Calculated properties

Calculations on a free-standing 2D crystal of orthorhombic LaTe$_3$ [Cmcm] (1L) with SevenNet-0 (machine-learned potential) (remark: doubtful: it includes the strain energy of another functional's geometry) yield a ΔH$_f$ of -1.11 eV atom⁻¹.
Calculations on a (11$\bar{2}$0)-oriented rhombohedral Ti$_3$HfCN$_3$ surface [R3m] (4.6 Å thick) with r²SCAN yield a workfunction of 3.33 eV.